{"compound": "Sn2VO6", "space_group": "Pmn2_1, No. 31", "method": "r²SCAN+U+rVV10", "remark": "the magnetic order is undecided", "largest local moment [Bohr magnetons]": 0.81, "magnetic polarization J [T]": 0.11, "energy gain of the FM state over the most stable alternative spin configuration [meV per magnetic atom]": 0.0}